First-principles data

| Crystal | Case | Functional | Remark | Γ-valley energy relative to the conduction band minimum in the undoped host [eV] | Gamma-valley energy shift with respect to the CB edge due to doping [eV] | Height of the conduction valley at 0.94 of the Γ-to-M distance above the conduction band minimum in the pristine host [eV] | Doping-induced change in the energy of the conduction valley at 0.94 of the way along Γ→M relative to the CBM [eV] |
|---|---|---|---|---|---|---|---|
| 1.4×10²¹ cm⁻³ Mg-doped GaAlAs2 (P-4m2 host, Al-site dopant fraction 12.5%) | ordered alloy, periodic dopants in charge state q = 0, undoped lattice parameters from r2SCAN, w/o SOC | HSE06 on r²SCAN geometries | not checked against measurements | 0.049 | -0.012 | 0.254 | 0.022 |